We ran PBEsol on AgCrSeTe (R3m) (at 2 GPa) and found that its DOS near E_F (about ±0.2 eV) is 0.422 states/eV per atom, its average band velocity magnitude at E_F is 3.695 10⁵ m/s, its degree of spin polarisation around E_F is 97.03 % and its largest local spin magnetic moment μ_spin is 3.068 μ_B.
We ran r2SCAN on LiMnRhO4 (lithium manganese rhodium oxide) (Imma) (+2% strain applied along the [100] axis) and found that its largest local spin magnetic moment μ_spin is 2.922 μ_B.
We ran PBE+D3(BJ) on ordered MoS1.5Se0.5 (P-3m1) (P-3m1 configuration, 5% heteroatomic pairs) and found that its atomic volume is 18 Å³/atom.
We ran PET-OMat-S (machine-learned potential) on ScGeSbSe4 (Cmme) (remark: without LO-TO splitting) and found that its highest-frequency Γ mode without LO–TO splitting is 227 cm^-1.